Calculated properties

1. trirutile MgTa2O6, rhenium incorporated on the tantalum sublattice, 1 in every 8 substituted: PBEsol energy of substitution 5.61 eV
2. Ca2 Ga1 Pd3 (R-3m, rhombohedral), tantalum incorporated on the calcium sublattice, 25% Ta doping: r2SCAN N(E) within ~0.4 eV of E_F 0.598 states/eV per atom
3. B2 Mo2 V1(101) slab (P4/mbm, tetragonal), d_slab = 6.9 Å: PBEsol E_vac − E_F 4.04 eV
4. D022 TiAl3, tungsten incorporated on the titanium sublattice, 1 in every 9 substituted: HSE06 N(E) within ~0.4 eV of E_F 0.300 states/eV per atom
5. TiRu5Si4 (P4/mmm), (110) surface, 6.2 Å film: HSE06 (remark: doubtful: it includes the strain energy of another functional's geometry) γ_surf 2.09 J/m^2
6. GaAl6As6Sb (Cm), neutral Al-on-As antisite (site 2 of 6), 42-atom cell: vdW-DF2 (remark: doubtful: the moment doesn't fit the electron count, so bands are partly filled on this k-mesh) net spin magnetisation per cell 1.178 Bohr magnetons, largest local spin magnetic moment μ_spin 0.084 Bohr magnetons
7. Pt2Al3 (P-3m1), Zr substituting for Al (6-fold site), 1 in 18: r2SCAN N(E) within ~0.4 eV of E_F 0.216 states/eV per atom
8. Hf2 S3 Se1 (Pm, monoclinic), free-standing 2D crystal, 2-layer: r2SCAN+D3(BJ) valence band maximum below the vacuum level 6.35 eV
9. O3 Sn1 Zn1 (R32, rhombohedral): SevenNet-l3i5 (machine-learned potential) E_f -1.50 eV/atom
10. Ge1 Pt8 (I4/mmm, tetragonal): SCAN+rVV10 (remark: doubtful: it includes the strain energy of another functional's geometry) E_f -0.10 eV/atom
11. Bi4 S2 Sb2 Te7 (P1, triclinic), free-standing 2D crystal, 1-layer: TASK (remark: doubtful) valence band maximum below the vacuum level 5.64 eV
12. Cd3 S1 Se3 Zn1 (Amm2, orthorhombic): BEEF-vdW E_f -0.63 eV/atom